First-principles data

We ran r2SCAN+rVV10 on PbI2 (P21/m) and found that its minimum optical vibrational frequency is 29 cm-1 and its maximum phonon frequency ω_max is 117 cm-1. We ran r2SCAN+rVV10, with polar phonons by Feynman's polaron on BaSc2Te4 (Pnma) and found that its Fröhlich polaron mass for electrons is 0.614 m_0 and its effective mass of the large hole polaron is 0.529 m_0.